Within HSE06, the V_Mg⁰ defect (13-fold site) in Mg6YAg4 [P-6m2] (supercell of 33 atoms) is found to have a DOS within ~0.4 eV of EF of 0.370 states/eV per atom.
Sb6Se4S2Te3 [P-1] was studied in r2SCAN, where its electron effective mass equals 0.16 m₀.
Within r2SCAN+rVV10, Ba8Ca [I4/mmm] is found to have a DOS within ~0.2 eV of EF of 1.458 states/eV per atom.
Within BEEF-vdW, SrMgAu [Pnma] is found to have a DOS within ~0.4 eV of EF of 0.541 states/eV per atom.